DFT results

[r2SCAN] ordered Ba₀.₂₅Ca₀.₇₅Se (P4/mmm, tetragonal), P = 4 GPa: static dielectric constant = 12.4
[r2SCAN] weberite-type La₃TaO₇, -3% [010] uniaxial strain: static dielectric constant = 41.3